First-principles data

compound; symmetry; case; functional; remark; result; expt.
SrCaCd4Sb4; C2/m; (010) face, t_film = 4.7 Å; PBEsol; -; surface energy 0.50 J m-2; -
wurtzite AlP; P63mc; (10-10) face, t_film = 10.0 Å; PET-MAD-S 1.6 (machine-learned potential); -; surface energy 0.89 J m-2; -
NbTiO4; Cm; -; PBEsol; -; formation energy from the elements -2.83 eV per atom; -
CdAl2; Immm; (100) surface, 10.1 Å film; RPBE; doubtful; density of states within about 0.2 eV of the Fermi energy 0.413 states/eV per atom; -
GaAlSb2; P3m1; neutral Ga-on-Al antisite (site 3 of 3), 36-atom cell; B3LYP; -; "calculated widest band gap in the vicinity of the Fermi level 1.372 eV; calculated E_LUMO − E_HOMO 1.372 eV"; -
Mg8TeS3Se4; R-3m; -; PET-OMAD-S (machine-learned potential); -; bulk modulus B0 64 GPa; -
ordered Mg0.5Zn0.5Cl2; P-4m2; -; r²SCAN+D3(BJ); -; "unit-cell parameter a 3.758 Å; c lattice constant 10.42 Å"; -
Ge3Si5; Pmm2; -; PBE; -; "calculated widest band gap in the vicinity of the Fermi level 0.398 eV; calculated E_LUMO − E_HOMO 0.398 eV"; -
CsKNO8I; I-4m2; -; r²SCAN; doubtful: the average over energy may be far from the value at the Fermi level itself, and can even change the other way; density of states within about 0.4 eV of the Fermi energy 0.639 states/eV per atom; -
delafossite CuInO2; R-3m; Si substituting for In, 1 in 7; PBE; -; "unit-cell parameter a 3.291 Å; c lattice constant 17.45 Å; avg. dopant–NN distance (6 neighbors) 1.853 Å; ΔV_atom/V_atom -4.098 %"; -
BAlP2; P-4m2; Hg atom occupying an Al lattice site, on 1 of 8 sublattice sites; PBEsol; -; "unit-cell parameter a 3.446 Å; c lattice constant 5.308 Å; avg. dopant–NN distance (4 neighbors) 2.444 Å; ΔV_atom/V_atom 0.468 %"; -
rock-salt NbC; -; (001) face, t_film = 6.7 Å; PBEsol; -; work function φ 3.61 eV; NbC (Fm-3m): work function 3.8 eV
In2GaAlSb4; P1; Ge substituting for Ga, 1 in 4; r²SCAN; -; "unit-cell parameter a 4.515 Å; unit-cell edge length b 7.792 Å; c lattice constant 7.790 Å; avg. dopant–NN distance (4 neighbors) 2.735 Å; ΔV_atom/V_atom 0.945 %"; -
GeSe2; I-42d; (110) face, t_film = 10.7 Å; PBE; -; "avg. NN distance rNN 2.336 Å; slab thickness between the outermost nuclei 10.82 Å; smallest interatomic separation 2.178 Å"; -
beta-Si3N4; -; Ge atom occupying a N lattice site (site 1 of 2), on 1 of 16 sublattice sites; PBE0; -; calculated E_LUMO − E_HOMO 0.000 eV; -
CaMgF4; P4/mmm; -; HSE06@PBE; -; calculated bandgap energy 8.61 eV; -
PtNiAl2; Pmn21; Ga atom occupying a Ni lattice site, 25% Ga-doped; PBEsol; -; "unit-cell parameter a 4.138 Å; unit-cell edge length b 5.255 Å; c lattice constant 5.190 Å; avg. dopant–NN distance (11 neighbors) 2.721 Å; ΔV_atom/V_atom 3.664 %"; -
Si2GeC; P-4m2; -; GFN1-xTB (tight binding); -; "density of states within about 0.4 eV of the Fermi energy 0.111 states/eV per atom; shear modulus (VRH average) 65.81 GPa; polycrystalline Young's modulus (Hill) 168.0 GPa; Hill-averaged Poisson ratio 0.276; aggregate compressional wave velocity VP 7.707 km/s; polycrystalline shear wave velocity 4.285 km/s"; -
HgIn; R-3m; Zn atom occupying an In lattice site, +2.4% biaxial strain in the (0001) plane, 1/16 doping; r²SCAN+D3(BJ); -; density of states within about 0.4 eV of the Fermi energy 0.405 states/eV per atom; -
YSc2InN4; I-4m2; (100) face, t_film = 11.6 Å; PBE; -; electron affinity (EA) 2.43 eV; -
TiB; Pnma; (001) surface, 6.8 Å film; PBE; -; density of states within about 0.2 eV of the Fermi energy 0.791 states/eV per atom; -
D019 ZrNi3; P63/mmc; neutral Ni vacancy defect, supercell of 24 atoms; r²SCAN+rVV10; -; density of states within about 0.4 eV of the Fermi energy 0.382 states/eV per atom; -
Ba2ZrPbO6; Fm-3m; -; PBEsol; -; bulk modulus B0 142 GPa; -
ordered Sc0.8In0.2N; Immm; (010) face, t_film = 9.0 Å; HSE06; -; calculated minimum vertical band gap 1.885 eV; -